1. trigonal Au5Cu4Bi (P3m1): LDA+SOC electronic DOS in a window of about ±0.2 eV centered on the Fermi energy 0.377 states/eV per atom
2. cubic Co2InGe (Fm-3m): rSCAN electronic DOS in a window of about ±0.2 eV centered on the Fermi energy 0.378 states/eV per atom, mean Fermi speed 5.614 10⁵ m/s, spin polarization near EF -4.19 %, maximum local spin moment 0.937 μ_B